a free-standing (0001) film of 2 cation layers cut from wurtzite (P63mc) AlN, 2×2 cell, with 3 × (OH⁻ added on the positive face and H⁺ added on the negative face) per 33 Å² cell, faces named by its polarization as cut | r2SCAN+rVV10 (remark: not checked against measurements; the film left that phase as it relaxed, and what it became depends on the search; the phase may yet survive in DFT) | mean bond length of N bound to 3 cations (at the polarization's negative face) 1.80 Å | mean Bader charge of N bound to 3 cations (at the polarization's negative face) -2.35 e | mean bond length of NH bound to 3 cations (at the polarization's negative face) 1.91 Å | mean Bader charge of NH bound to 3 cations (at the polarization's negative face) -1.63 e
free-standing (110) film of 8 cation layers cut from zinc blende (F-43m) GaN, pristine surface, indexed using lattice parameters 4.5, 4.5 and 4.5 Å | r2SCAN+rVV10 (remark: not checked against measurements) | mean bond length of N bound to 3 cations (at the surface) 1.88 Å | mean Bader charge of N bound to 3 cations (at the surface) -1.52 e